With LDA, we obtain for Fe2Ni2Pt5Si (space group No. 123) (remark: doubtful) a formation energy of -0.15 eV per atom.
Calculations on HfN2Zn (space group No. 141) with PBEsol yield a formation energy of -1.07 eV per atom.
With r²SCAN+rVV10, we obtain for PtSe4W (space group No. 12) a formation energy of -0.25 eV per atom.
With SevenNet-l3i5 (machine-learned potential), we obtain for Cu3PSe4 (space group No. 31) a formation energy of -0.15 eV per atom.